Calculated properties

harmonic transition-state theory on r²SCAN+rVV10//rev-vdW-DF2 predicts that the reaction Al(CH3)Cl2* → AlCl2* + CH3* on Rh(211) (remark: the same calculation in rev-vdW-DF2 missed its lab check on barriers; the slab's lower magnetic state isn't used) has a 200 °C forward rate constant, log10(k/s⁻¹) of 12.0, a 300 °C forward rate constant, log10(k/s⁻¹) of 12.1, a 400 °C forward rate constant, log10(k/s⁻¹) of 12.2, a log10 of the reverse reaction rate per site in s⁻¹ at unit coverages and 300 °C of 6.8 and a log10 of the probability of reaction per surface impingement from the gas at 300 °C of 0.0.

harmonic transition-state theory on rev-vdW-DF2 predicts that the step with initial state cyclo[CCCH2CH2CHCCH2CH]* and final state CCH2CH2CHCCH2CHC* on Ir (211) (remark: this method missed its lab check on barriers) has a 200 °C forward rate constant, log10(k/s⁻¹) of 3.9, a 300 °C forward rate constant, log10(k/s⁻¹) of 5.6, a 400 °C forward rate constant, log10(k/s⁻¹) of 6.7 and a base-10 logarithm of the reverse reaction rate constant in s⁻¹ at 300 °C of 3.8.

harmonic transition-state theory on optB88-vdW//rev-vdW-DF2 predicts that CH2OH* dissociation to HCHO* + H* on Si-terminated PtSi(011) (cell axes ordered b < a < c) (remark: the same calculation in rev-vdW-DF2 missed its lab check on barriers) has a 200 °C forward rate constant, log10(k/s⁻¹) of 3.7, a 300 °C forward rate constant, log10(k/s⁻¹) of 5.1, a 400 °C forward rate constant, log10(k/s⁻¹) of 6.0 and a log10 of the reverse reaction rate per site in s⁻¹ at unit coverages and 300 °C of -2.3.

harmonic transition-state theory on rev-vdW-DF2 gives the reaction cod* → cyclo[CH2CH2CHCHCH2CHCHCH]* + H* on Al-terminated θ-CuAl2(001) (cod: 1,5-cyclooctadiene) (remark: this method missed its lab check on barriers) a 200 °C forward rate constant, log10(k/s⁻¹) of 1.8, a 300 °C forward rate constant, log10(k/s⁻¹) of 3.6, a 400 °C forward rate constant, log10(k/s⁻¹) of 4.9, a log10 of the reverse reaction rate per site in s⁻¹ at unit coverages and 300 °C of 4.4 and a log10 of the probability of reaction per surface impingement from the gas at 300 °C of -3.2.

harmonic transition-state theory on rev-vdW-DF2 gives the Langmuir–Hinshelwood step H2* + O* → OH* + H* on the (0001) surface of Ru precovered with 11.8 O per nm² (slab cell with a surface area of 1.02 nm²) (remark: this method missed its lab check on clean surfaces' barriers; a stray imaginary mode, so a lower structure may lie near) a log10(kf/s⁻¹) at 200 °C, per site at unit coverages of 0.6, a log10(kf/s⁻¹) at 300 °C, per site at unit coverages of 2.1 and a log10(kf/s⁻¹) at 400 °C, per site at unit coverages of 3.1.

harmonic transition-state theory on r²SCAN+rVV10//rev-vdW-DF2 predicts that dissociation of adsorbed C2H4 into 2 adsorbed CH2 on the Si-terminated tetragonal MoSi2(112) surface (remark: the same calculation in rev-vdW-DF2 missed its lab check on barriers) has a 200 °C forward rate constant, log10(k/s⁻¹) of -3.9, a 300 °C forward rate constant, log10(k/s⁻¹) of -0.8, a 400 °C forward rate constant, log10(k/s⁻¹) of 1.3, a log10 of the reverse reaction rate per site in s⁻¹ at unit coverages and 300 °C of -0.6 and a log10 of the probability of reaction per surface impingement from the gas at 300 °C of -5.1.

harmonic transition-state theory on r²SCAN+rVV10//rev-vdW-DF2 predicts that the reaction Ni(Cp)* → Ni* + (Cp)* on Al/Ni-terminated NiAl(110) precovered with 12.8 Al per nm² (slab cell with a surface area of 0.94 nm²) (remark: the same calculation in rev-vdW-DF2 missed its lab check on clean surfaces' barriers; the barrier may be too high, as the path starts above the reactants' lowest state; the saddle is mainly another motion than the bond's breaking) has a 200 °C forward rate constant, log10(k/s⁻¹) of 0.2, a 300 °C forward rate constant, log10(k/s⁻¹) of 2.5 and a 400 °C forward rate constant, log10(k/s⁻¹) of 4.1.

harmonic transition-state theory on RPBE//rev-vdW-DF2 gives the reaction SiHCH3* → CH3* + SiH* on Si/Ti-terminated C54-TiSi2(131) (axes a < b < c) a 200 °C forward rate constant, log10(k/s⁻¹) of 3.3, a 300 °C forward rate constant, log10(k/s⁻¹) of 4.9, a 400 °C forward rate constant, log10(k/s⁻¹) of 6.1 and a log10 of the reverse reaction rate per site in s⁻¹ at unit coverages and 300 °C of 8.5.

harmonic transition-state theory on optB88-vdW//rev-vdW-DF2 predicts that the decomposition CH3CNHCH3* → CH3CNHCH2* + H* over Ni-terminated δ-Ni2Si(100), indexed with b < a < c (remark: the same calculation in rev-vdW-DF2 missed its lab check on barriers) has a 200 °C forward rate constant, log10(k/s⁻¹) of 5.0, a 300 °C forward rate constant, log10(k/s⁻¹) of 6.3, a 400 °C forward rate constant, log10(k/s⁻¹) of 7.3 and a log10 of the reverse reaction rate per site in s⁻¹ at unit coverages and 300 °C of 8.0.

harmonic transition-state theory on r²SCAN+rVV10//rev-vdW-DF2 predicts that the reaction CpH* → (Cp)* + H* on Al/Ir-terminated IrAl(110) (remark: the same calculation in rev-vdW-DF2 missed its lab check on barriers) has a 200 °C forward rate constant, log10(k/s⁻¹) of 3.4, a 300 °C forward rate constant, log10(k/s⁻¹) of 5.1, a 400 °C forward rate constant, log10(k/s⁻¹) of 6.4, a log10 of the reverse reaction rate per site in s⁻¹ at unit coverages and 300 °C of 4.9 and a log10 of the probability of reaction per surface impingement from the gas at 300 °C of 0.0.

harmonic transition-state theory on RPBE//rev-vdW-DF2 gives Mo(C2H4)I3(a) → MoI3(a) + C2H4(a) on the molybdenum (110) surface (remark: the barrier may be far too high, as the path may not begin at the reactant's lowest pose; only an estimate, as no saddle converged) a 200 °C forward rate constant, log10(k/s⁻¹) of 7.8, a 300 °C forward rate constant, log10(k/s⁻¹) of 8.8 and a 400 °C forward rate constant, log10(k/s⁻¹) of 9.5.

harmonic transition-state theory on RPBE//rev-vdW-DF2 gives WO(OH)(a) → WO(a) + OH(a) on the tungsten (110) surface a 200 °C forward rate constant, log10(k/s⁻¹) of 1.2, a 300 °C forward rate constant, log10(k/s⁻¹) of 3.2, a 400 °C forward rate constant, log10(k/s⁻¹) of 4.7 and a log10 of the reverse reaction rate per site in s⁻¹ at unit coverages and 300 °C of 10.9.

harmonic transition-state theory on optB88-vdW//rev-vdW-DF2 predicts that *H2O + *I → *HI + *OH on Cu(111) (remark: the same calculation in rev-vdW-DF2 missed its lab check on barriers) has a log10(kf/s⁻¹) at 200 °C, per site at unit coverages of -3.5, a log10(kf/s⁻¹) at 300 °C, per site at unit coverages of -0.8, a log10(kf/s⁻¹) at 400 °C, per site at unit coverages of 1.2 and a log10 of the reverse reaction rate per site in s⁻¹ at unit coverages and 300 °C of 12.3.

harmonic transition-state theory on RPBE//rev-vdW-DF2 gives the elementary step Ta(CO)2* + * → Ta(CO)* + CO* on Al-terminated Al3Ta(110) a 200 °C forward rate constant, log10(k/s⁻¹) of -2.5, a 300 °C forward rate constant, log10(k/s⁻¹) of 0.1, a 400 °C forward rate constant, log10(k/s⁻¹) of 2.0 and a log10 of the reverse reaction rate per site in s⁻¹ at unit coverages and 300 °C of 12.2.

harmonic transition-state theory on r²SCAN+rVV10//rev-vdW-DF2 gives the reaction IrCp(CO)* → Ir(CO)* + (Cp)* on Si-terminated IrSi(011) (axes b < a < c) (remark: the same calculation in rev-vdW-DF2 missed its lab check on barriers) a 200 °C forward rate constant, log10(k/s⁻¹) of 11.0, a 300 °C forward rate constant, log10(k/s⁻¹) of 11.3, a 400 °C forward rate constant, log10(k/s⁻¹) of 11.6 and a log10 of the reverse reaction rate per site in s⁻¹ at unit coverages and 300 °C of 9.2.

harmonic transition-state theory on r²SCAN+rVV10//rev-vdW-DF2 gives the reaction RhCp(CO)* → Rh(Cp)* + CO* on Al/Rh-terminated RhAl(110) (remark: the same calculation in rev-vdW-DF2 missed its lab check on barriers) a 200 °C forward rate constant, log10(k/s⁻¹) of 7.6, a 300 °C forward rate constant, log10(k/s⁻¹) of 8.5, a 400 °C forward rate constant, log10(k/s⁻¹) of 9.2 and a log10 of the reverse reaction rate per site in s⁻¹ at unit coverages and 300 °C of 7.3.

harmonic transition-state theory on r²SCAN+rVV10//rev-vdW-DF2 predicts that CH2CH(a) → CH2(a) + CH(a) at the Si-terminated WSi2(112) surface, tetragonal polymorph (remark: the same calculation in rev-vdW-DF2 missed its lab check on barriers; the surface itself rearranges) has a 200 °C forward rate constant, log10(k/s⁻¹) of 5.2, a 300 °C forward rate constant, log10(k/s⁻¹) of 6.6, a 400 °C forward rate constant, log10(k/s⁻¹) of 7.6 and a log10 of the reverse reaction rate per site in s⁻¹ at unit coverages and 300 °C of 1.9.

harmonic transition-state theory on optB88-vdW//rev-vdW-DF2 predicts that the fragmentation of surface-bound Mo(HCl)(NH2) into surface-bound Mo(NH2) and HCl on the (001) face of beta-Mo2N terminated by molybdenum and nitrogen (remark: the same calculation in rev-vdW-DF2 missed its lab check on barriers; only an estimate, as no saddle converged; further bonds break past the saddle) has a 200 °C forward rate constant, log10(k/s⁻¹) of 9.7, a 300 °C forward rate constant, log10(k/s⁻¹) of 10.3, a 400 °C forward rate constant, log10(k/s⁻¹) of 10.7 and a log10 of the reverse reaction rate per site in s⁻¹ at unit coverages and 300 °C of 10.3.

harmonic transition-state theory on optB88-vdW//rev-vdW-DF2 predicts that the reaction SiOCH(CH2N(CH3)2)(CH3)* → dmap* + Si* on Ni/Si-terminated NiSi(010) (axes b < a < c) (dmap: 1-dimethylamino-2-propoxide) (remark: the same calculation in rev-vdW-DF2 missed its lab check on barriers) has a 200 °C forward rate constant, log10(k/s⁻¹) of 4.1, a 300 °C forward rate constant, log10(k/s⁻¹) of 5.6, a 400 °C forward rate constant, log10(k/s⁻¹) of 6.6 and a log10 of the reverse reaction rate per site in s⁻¹ at unit coverages and 300 °C of 3.5.

harmonic transition-state theory on optB88-vdW//rev-vdW-DF2 gives the reaction SiHI* → SiI* + H* on Co/Si-terminated CoSi(100) (remark: the same calculation in rev-vdW-DF2 missed its lab check on barriers; a bond is so stretched that an adsorbate may be little more than its pieces) a 200 °C forward rate constant, log10(k/s⁻¹) of 12.0, a 300 °C forward rate constant, log10(k/s⁻¹) of 12.2 and a 400 °C forward rate constant, log10(k/s⁻¹) of 12.3.

harmonic transition-state theory on RPBE//rev-vdW-DF2 predicts that the reaction tmeda* → CH3N(CH3)CH2CHN(CH3)CH3* + H* on Co(0001) (tmeda: tetramethylethylenediamine) (remark: the reactant is unbound in this method, so this means little) has a 200 °C forward rate constant, log10(k/s⁻¹) of 9.2, a 300 °C forward rate constant, log10(k/s⁻¹) of 10.1 and a 400 °C forward rate constant, log10(k/s⁻¹) of 10.7.

harmonic transition-state theory on optB88-vdW//rev-vdW-DF2 gives Ti(NH2)Br(a) → Ti(NH2)(a) + Br(a) on TiN(100)-N/Ti (remark: the same calculation in rev-vdW-DF2 missed its lab check on barriers) a 200 °C forward rate constant, log10(k/s⁻¹) of -2.6, a 300 °C forward rate constant, log10(k/s⁻¹) of 0.3, a 400 °C forward rate constant, log10(k/s⁻¹) of 2.1 and a log10 of the reverse reaction rate per site in s⁻¹ at unit coverages and 300 °C of 13.0.

harmonic transition-state theory on r²SCAN+rVV10//rev-vdW-DF2 gives the reaction cyclo[C(CH3)CH2CH2CHCH]* → MeCpH* + H* on Al/Sc-terminated Al3Sc(111) (MeCpH: 1-methylcyclopentadiene) (remark: the same calculation in rev-vdW-DF2 missed its lab check on barriers) a 200 °C forward rate constant, log10(k/s⁻¹) of 6.4, a 300 °C forward rate constant, log10(k/s⁻¹) of 7.6, a 400 °C forward rate constant, log10(k/s⁻¹) of 8.5 and a log10 of the reverse reaction rate per site in s⁻¹ at unit coverages and 300 °C of 5.3.

harmonic transition-state theory on r²SCAN+rVV10//rev-vdW-DF2 gives the reaction AlH(acac)* → Al(acac)* + H* on Al-terminated RuAl(100) (acac: acetylacetonate) (remark: the same calculation in rev-vdW-DF2 missed its lab check on barriers) a 200 °C forward rate constant, log10(k/s⁻¹) of -2.4, a 300 °C forward rate constant, log10(k/s⁻¹) of 0.4, a 400 °C forward rate constant, log10(k/s⁻¹) of 2.4 and a log10 of the reverse reaction rate per site in s⁻¹ at unit coverages and 300 °C of 8.9.

harmonic transition-state theory on r²SCAN+rVV10//rev-vdW-DF2 predicts that the reaction Al(CH3)(Cp)* → Al(Cp)* + CH3* on Al-terminated γ-TiAl(110) (remark: the same calculation in rev-vdW-DF2 missed its lab check on barriers; the slab's lower magnetic state isn't used) has a 200 °C forward rate constant, log10(k/s⁻¹) of 11.7, a 300 °C forward rate constant, log10(k/s⁻¹) of 11.8, a 400 °C forward rate constant, log10(k/s⁻¹) of 11.9 and a log10 of the reverse reaction rate per site in s⁻¹ at unit coverages and 300 °C of 10.8.